Formula	System	Theory	Remark	Result
180° domain wall on (010) in polar orthorhombic (Pca21) Zr0.75Hf0.25O2	with the tetragonal pattern reversed and the polar layers in register, which is locally Pbca, cations ordered with one Hf in each 12-atom cell	HSE06 on r2SCAN+rVV10 geometries	not checked against measurements	DW energy -8 mJ/m²
(10-10)-oriented 180° domain wall in AgI with the wurtzite structure	the zigzag inversion boundary IDB*	DFT (PBEsol)	not checked against measurements; the functionals may have ended in unlike forms of the wall	DW energy 3.3 mJ/m²
180° domain wall on (010) in polar orthorhombic (Pca21) Hf0.806Ti0.194O2	with the tetragonal pattern kept and the polar layers in register, one random arrangement of 216 sites	PBEsol on r2SCAN+rVV10 geometries	not checked against measurements	DW energy 230 mJ/m²; ⟨Eb⟩ for one-step motion of a flat wall, oxygen staying in its cation tetrahedron 56 mJ/m²